Relaxed structures from a DFT study of N on O's site near the interface of amorphous HfO2 on amorphous InGa3Zn2O8

They can include metastable forms and reference structures, such as a clean host or a free molecule. Learned potentials proposed many of the starting structures, and made any amorphous part.

A periodic cell (Ga60Hf80In20NO319Zn40, net moment 1 μB), relaxed in HSE06:
520
Lattice="11 11 0 -11 11 0 0 0 25.96" pbc="T T T"
O -4.755 8.403 0.011
O 6.253 8.396 0.016
Ga 0.852 4.84 0.162
Ga 0.856 15.851 0.166
O 0.634 1.343 0.401
O 0.636 12.346 0.402
Ga -9.207 9.371 0.564
Ga 1.789 9.364 0.563
O 4.5 5.747 0.735
O -6.711 10.989 0.666
O 4.281 10.988 0.667
O 4.493 16.75 0.732
O 0.467 19.11 0.847
O -0.735 5.843 0.928
O 0.456 8.111 0.855
O -7.577 8.461 0.91
O 3.423 8.459 0.907
O -0.734 16.851 0.934
Zn -6.236 12.89 0.996
Zn 4.76 12.891 0.993
In -1.248 2.438 1.107
In -1.246 13.438 1.112
O -3.287 9.96 1.286
O 7.709 9.966 1.29
O 1.815 5.513 1.644
O -3.826 5.85 1.696
Zn -3.706 11.845 1.689
Zn 7.291 11.851 1.691
O 1.815 16.517 1.652
O -3.824 16.852 1.706
Zn -3.936 7.967 1.771
Zn 7.066 7.968 1.78
In -1.219 9.796 1.824
In 9.778 9.802 1.827
O -9.961 10.378 1.958
O 1.045 10.377 1.957
Ga -6.507 9.775 2.092
Ga 4.49 9.775 2.094
Ga -9.597 12.294 2.148
Ga 1.406 12.292 2.149
O -4.784 13.622 2.143
O 6.214 13.623 2.138
Zn -5.305 15.578 2.076
Zn 5.691 15.581 2.067
O -7.849 13.031 2.19
O 3.153 13.03 2.193
Ga 0.503 6.772 2.251
Ga 0.501 17.776 2.254
O 0.588 3.03 2.399
In 3.457 6.764 2.446
O -2.004 7.776 2.351
O 0.591 14.027 2.405
In 3.456 17.767 2.449
O -1.999 18.784 2.352
O -2.096 3.733 2.549
Ga -2.116 5.622 2.53
O -1.654 11.85 2.473
O 9.343 11.854 2.472
Ga -2.112 16.619 2.534
O -2.095 14.731 2.553
Zn 2.607 3.849 2.695
Zn 2.609 14.85 2.698
O -5.789 8.08 2.857
O 5.207 8.078 2.858
O -5.225 11.052 2.978
O 5.771 11.053 2.979
O 1.717 7.845 3.134
O 1.714 18.849 3.138
O 4.215 4.914 3.367
O 4.218 15.915 3.367
O -0.413 5.798 3.537
O -7.659 10.169 3.478
O 3.34 10.165 3.481
O -0.411 16.797 3.54
Zn -3.454 13.881 3.614
Zn 7.541 13.889 3.609
Ga 1.508 9.65 3.728
Ga -9.492 9.655 3.729
Zn -6.952 12.012 3.709
Zn 4.046 12.01 3.712
Ga 0.148 4.074 3.887
Ga 0.153 15.074 3.892
O -0.712 9.633 3.972
O -0.714 20.639 3.976
O -9.832 11.758 4.086
O 1.169 11.754 4.088
O -2.815 6.046 4.3
O -2.813 17.051 4.3
In -1.965 7.958 4.493
Ga -4.257 10.653 4.465
Ga 6.74 10.651 4.464
In -0.915 11.786 4.5
In 10.082 11.79 4.501
In -1.966 18.963 4.495
O 1.883 4.285 4.562
O 1.888 15.287 4.566
Ga -5.566 7.879 4.707
Ga 5.429 7.876 4.709
O -3.917 8.887 4.682
O 7.08 8.885 4.679
O 3.469 6.903 4.883
O -2.974 11.96 4.943
O 8.024 11.954 4.945
O 3.473 17.906 4.877
O -0.759 2.965 5.037
O -0.753 13.963 5.041
O -4.394 14.572 5.095
O 6.603 14.569 5.095
Ga 3.449 5.058 5.156
Ga 3.455 16.061 5.157
O -7.316 12.966 5.28
O 3.681 12.958 5.288
Ga -3.786 5.195 5.558
O 1.602 9.294 5.581
Ga -3.783 16.198 5.557
O 1.603 20.299 5.58
O -5.102 6.444 5.716
O 5.898 6.444 5.718
O -5.133 11.245 5.969
O 5.864 11.238 5.971
In 1.899 12.248 6.024
In -9.1 12.261 6.02
Ga 2.754 8.027 6.127
Ga 2.757 19.03 6.119
Zn -5.932 13.911 6.17
Zn 5.065 13.908 6.173
O -6.432 8.7 6.33
O 4.565 8.695 6.334
O -1.28 7.902 6.449
O -1.278 18.905 6.45
O -0.201 0.333 6.556
O -0.201 11.325 6.557
Zn 0.006 9.32 6.684
Zn 0.006 20.327 6.681
Ga -0.558 3.403 6.803
O 4.069 4.536 6.828
Ga -3.552 12.107 6.76
Ga 7.445 12.099 6.761
Ga -0.554 14.402 6.807
O 4.073 15.537 6.831
Ga -6.265 10.385 7.101
Ga 4.734 10.38 7.104
O 1.046 2.645 7.321
O -0.463 5.149 7.29
O -3.058 5.191 7.277
O 1.044 13.633 7.327
O -0.457 16.146 7.298
O -3.05 16.194 7.274
Zn -5.342 7.245 7.41
Zn 5.655 7.243 7.413
O -7.978 11.011 7.378
O 3.021 11.001 7.386
O -1.912 2.332 7.579
Ga -1.878 6.614 7.616
O -4.674 13.328 7.573
O -1.911 13.332 7.58
O 6.323 13.321 7.572
Ga -1.873 17.617 7.618
O 2.041 7.434 7.709
O 2.051 18.427 7.699
O -2.694 10.771 7.787
O 8.305 10.768 7.793
O -3.598 7.655 8.229
O 7.4 7.652 8.232
Ga -1.085 11.652 8.198
Ga 9.914 11.652 8.199
Zn 0.92 5.902 8.278
Zn 0.929 16.902 8.28
O -5.222 10.403 8.594
O 5.776 10.395 8.598
In -3.313 3.609 8.683
O 0.407 9.815 8.659
In -3.308 14.618 8.684
O 0.409 20.825 8.654
Ga 4.214 4.681 8.761
Ga -3.554 9.425 8.845
Ga 4.212 15.675 8.767
O -6.448 6.669 8.886
O 4.54 6.665 8.886
Ga 7.446 9.42 8.853
Ga 2.199 10.343 8.904
Ga -8.799 10.356 8.897
Zn 1.778 2.677 9.024
Zn 1.782 13.662 9.027
O -7.227 13.891 9.147
O 3.778 13.879 9.145
O -0.805 6.903 9.209
Zn -5.508 12.539 9.178
Zn 5.486 12.527 9.178
O -0.797 17.911 9.207
Ga 2.845 7.396 9.445
Ga 2.86 18.401 9.43
O 2.362 5.475 9.598
O -7.54 9.193 9.57
O 3.454 9.18 9.585
O 6.013 15.646 9.556
O -4.988 15.65 9.55
O 2.382 16.467 9.591
Ga -0.277 8.703 10.01
O -9.033 11.8 9.965
O 1.963 11.78 9.979
O -1.081 12.002 10.03
O 9.911 12.004 10.032
Ga -0.269 19.717 10.011
O -2.051 9.338 10.119
O 8.948 9.329 10.125
O -3.818 13.081 10.108
O 7.182 13.06 10.101
In -4.666 6.652 10.18
In 6.328 6.651 10.18
O -2.14 4.17 10.449
O -2.141 15.182 10.446
O -4.571 8.849 10.473
O 6.426 8.84 10.481
O 1.332 7.843 10.6
O 1.352 18.842 10.57
Ga -1.447 5.875 10.679
Ga -6.133 9.895 10.664
Ga 4.863 9.885 10.678
Ga -1.437 16.883 10.672
O 1.118 3.163 10.765
O -6.16 11.713 10.763
O 4.839 11.703 10.769
O 1.149 14.148 10.774
Ga 8.317 11.936 11.01
Ga -2.67 11.974 11.013
Zn -10.498 11.498 11.142
Zn 0.493 11.476 11.149
O -2.849 6.876 11.168
In -7.66 13.017 11.186
In 3.338 13.008 11.189
O -2.852 17.864 11.166
Ga 1.84 4.824 11.407
Ga 1.866 15.817 11.406
Zn -3.729 14.504 11.588
Zn 7.259 14.476 11.581
O 3.532 4.036 11.687
O -0.032 5.336 11.697
Ga -3.045 8.834 11.664
Ga 7.957 8.805 11.676
O 3.558 15.028 11.688
O -0.023 16.315 11.68
O 0.092 9.62 11.846
O 0.133 20.647 11.809
O -5.878 6.678 11.87
O 5.112 6.671 11.869
In -0.706 3.149 12.045
In -0.678 14.174 12.076
O -3.309 10.728 12.197
O 7.705 10.685 12.205
O -6.476 9.383 12.377
O 4.516 9.377 12.39
Ga 4.741 5.058 12.521
Ga 1.136 8.053 12.491
O -2.573 13.136 12.503
O 8.389 13.096 12.5
Ga 4.755 16.063 12.523
Ga 1.181 19.075 12.451
O 2.098 6.341 12.814
O 2.141 17.347 12.788
O 0.035 1.312 12.851
O -8.139 11.987 12.919
O 2.87 11.992 12.936
O 0.051 12.314 12.858
O -4.798 15.075 12.999
O 6.232 15.102 12.996
Zn -5.291 8.076 13.178
Zn 5.693 8.064 13.19
O 1.298 3.757 13.346
O 1.301 14.779 13.331
O -0.382 18.467 13.301
O -0.405 7.428 13.413
O 7.601 8.235 13.362
O -3.388 8.286 13.354
Zn -0.599 10.427 13.467
Zn -0.601 21.388 13.451
Zn -7.54 10.243 13.616
Zn 3.455 10.237 13.633
O -1.283 4.199 13.815
Hf 0.277 16.616 13.845
Hf 0.244 5.54 13.873
O -1.248 15.258 13.879
O 2.138 19.627 14.034
Hf 1.63 1.992 14.096
O 2.116 8.628 14.051
Hf -3.578 11.801 14.084
Hf 7.44 11.802 14.088
Hf 1.646 13.024 14.092
O 4.271 5.252 14.352
O 4.301 16.253 14.359
Zn -2.065 7.515 14.522
Zn -2.15 18.366 14.509
Hf 3.171 6.934 14.701
O -2.081 10.691 14.723
O 8.93 10.674 14.718
O -5.246 13 14.734
O 5.768 13.021 14.727
Hf 3.202 17.942 14.692
O -6.052 7.938 14.96
O 4.913 7.943 14.966
O -10.505 10.701 15.058
O 0.468 10.68 15.092
Hf -5.362 14.981 15.073
Hf 5.698 15.003 15.064
O -4.863 10.603 15.271
O 6.123 10.613 15.272
O -2.49 13.138 15.334
O 8.526 13.123 15.331
O 1.682 16.709 15.341
O 1.652 5.695 15.361
O -7.73 10.608 15.514
O 3.275 10.615 15.528
O -7.879 13.503 15.49
O 3.114 13.513 15.496
O -3.705 5.038 15.615
O -0.932 5.944 15.619
O -3.76 16.016 15.613
N -0.987 17.078 15.59
O 0.521 2.091 15.787
Hf -1.889 4.094 15.804
O 0.525 13.081 15.778
Hf -1.944 15.085 15.822
O -3.026 7.899 16.149
Hf -9.414 9.438 16.146
Hf -1.032 11.824 16.103
Hf 9.976 11.814 16.096
Hf -6.374 11.951 16.131
Hf 4.623 11.978 16.113
Hf 1.578 9.431 16.165
O -3.099 18.893 16.158
Hf -4.827 8.841 16.431
Hf 6.14 8.855 16.435
O 2.717 7.668 16.603
O 2.74 18.692 16.585
O -0.002 8.088 16.742
O -0.036 19.046 16.679
O -0.047 4.072 17.026
O -0.074 15.083 16.99
Hf 0.665 6.173 17.08
O -5.633 14.935 17.066
O 5.4 14.934 17.058
Hf 0.658 17.14 17.056
Hf 1.861 2.968 17.16
Hf 1.851 13.949 17.162
O 10.094 10.342 17.493
O -0.937 10.372 17.515
O -5.504 7.169 17.561
O 5.461 7.171 17.565
O -5.03 12.195 17.623
O 5.947 12.189 17.623
O -2.556 4.244 17.726
O -2.581 15.26 17.735
Hf -1.894 19.457 17.727
Hf -4.159 5.584 17.822
Hf -1.868 8.471 17.759
Hf -4.187 16.605 17.816
O -1.447 1.794 17.878
O -3.533 9.65 17.929
O -6.08 9.71 17.882
O 4.922 9.698 17.933
O 7.47 9.669 17.916
O -8.869 10.079 17.892
O 2.14 10.073 17.908
O -7.492 12.828 17.876
O -1.452 12.831 17.872
O 3.492 12.833 17.882
O 2.162 4.814 18.009
O 2.15 15.788 18.002
Hf -7.313 8.062 18.43
Hf 3.672 8.059 18.448
O 1.08 1.785 18.586
O 1.052 12.767 18.586
O -2.763 6.811 18.685
O -2.782 17.822 18.688
Hf -5.725 13.811 18.821
Hf 5.27 13.809 18.817
Hf -0.93 3.61 18.896
O -0.25 5.726 18.909
Hf -0.94 14.639 18.896
O -0.251 16.73 18.903
O 1.653 7.492 19.002
O 1.662 18.498 18.982
Hf -4.59 10.919 19.22
Hf 6.391 10.909 19.219
Hf 10.056 11.377 19.25
Hf -0.927 11.42 19.252
Hf -8.327 11.477 19.315
Hf 2.665 11.471 19.327
O -4.924 15.733 19.442
O 6.096 15.716 19.449
O -0.874 19.409 19.532
O -0.873 8.395 19.559
O 3.829 17.407 19.647
O 3.825 6.419 19.672
O -4.085 13.076 19.814
O 6.904 13.068 19.81
Hf 1.772 5.602 19.926
Hf 1.773 16.608 19.911
O -6.37 11.917 19.984
O 4.615 11.919 19.993
O -7.726 9.398 20.081
O 3.255 9.401 20.102
O -2.636 10.793 20.115
O 8.344 10.783 20.116
O -10.23 10.761 20.168
O 0.765 10.761 20.178
O 0.731 3.877 20.332
O -2.124 4.487 20.282
O 0.728 14.887 20.327
O -2.134 15.508 20.275
O -1.114 2.04 20.44
Hf -1.547 6.472 20.449
O -6.823 14.421 20.439
O 4.174 14.425 20.436
Hf -1.552 17.489 20.44
Hf 0.951 8.748 20.519
O -1.134 13.075 20.452
Hf 0.956 19.748 20.497
O -4.863 9.73 20.917
O 6.124 9.73 20.93
O -8.627 12.56 21.139
O 2.354 12.578 21.142
Hf 4.726 5.307 21.186
Hf 4.72 16.31 21.182
O 0.399 6.763 21.275
O -2.945 7.668 21.326
Hf -3.406 14.26 21.285
Hf 7.568 14.268 21.275
O 0.4 17.778 21.26
O -2.952 18.672 21.324
Hf 0.57 2.251 21.513
Hf 0.557 13.278 21.529
O 2.647 16.59 21.738
O 2.65 5.578 21.751
Hf -2.903 9.613 21.797
Hf 8.081 9.615 21.802
Hf -6.63 9.042 21.865
Hf 4.361 9.036 21.875
O -0.735 9.449 21.936
O -0.752 20.456 21.922
O -4.386 4.909 21.991
O -5.73 7.173 22
O 5.273 7.168 22.012
Hf -6.789 12.993 22.006
Hf 4.197 12.995 22.004
O -4.376 15.902 21.987
O 2.272 8.421 22.145
O 2.273 19.431 22.129
O -1.889 5.71 22.506
O -6.75 10.955 22.533
O 4.229 10.954 22.534
O -4.779 13.146 22.515
O 6.204 13.149 22.514
O -1.88 16.714 22.491
O -2.318 2.784 22.903
O -2.303 13.795 22.922
O -6.769 14.958 22.903
O 4.217 14.962 22.899
Hf -3.783 17.673 22.949
Hf -3.787 6.681 22.952
O 0.481 3.43 23.118
Hf 1.623 6.753 23.075
O 0.478 14.455 23.128
Hf 1.623 17.765 23.065
O 0.422 0.913 23.234
O 0.415 11.927 23.241
O -3.877 8.727 23.448
O 7.137 8.714 23.465
O -2.338 10.73 23.481
O 8.651 10.736 23.482
Hf -0.344 10.138 23.737
Hf -0.36 21.138 23.724
Hf -1.324 4.318 23.819
Hf -1.333 15.348 23.842
O 0.345 8.2 23.982
O -6.757 8.916 24.014
O 4.248 8.917 24.021
O -7.832 12.699 24.019
O 3.161 12.703 24.026
O 0.338 19.207 23.971
O 3.086 6.348 24.413
Hf -3.904 13.219 24.414
Hf 7.09 13.22 24.407
O 3.084 17.352 24.403
O 0.285 5.776 24.491
O -5.232 5.969 24.467
O 5.772 5.966 24.469
O 0.293 16.788 24.496
Hf -7.068 10.854 24.566
Hf 3.921 10.855 24.567
Hf 1.271 2.15 24.67
O -4.911 11.316 24.711
O 6.079 11.317 24.706
Hf 1.265 13.165 24.675
O -2.566 17.681 24.743
Hf 4.129 4.479 24.779
O -2.589 6.728 24.752
Hf 4.128 15.484 24.776
O -2.985 3.983 24.977
O -9.069 10.316 24.978
O 1.918 10.307 24.973
O -2.99 14.979 24.994
Hf -3.512 9.922 25.122
Hf 7.482 9.929 25.129
Hf -0.821 7.351 25.385
Hf -6.395 7.455 25.36
Hf 4.611 7.452 25.361
O -5.588 14.012 25.41
O 5.412 14.017 25.407
Hf -0.818 18.358 25.386
O -0.339 3.483 25.517
O 2.315 3.811 25.458
O -1.402 9.42 25.487
O -0.338 14.495 25.528
O 2.317 14.819 25.464
O -1.41 20.417 25.485
Zn -3.778 5.519 25.788
Zn -3.786 16.518 25.799
O -2.78 12.356 25.901
O 8.212 12.356 25.896
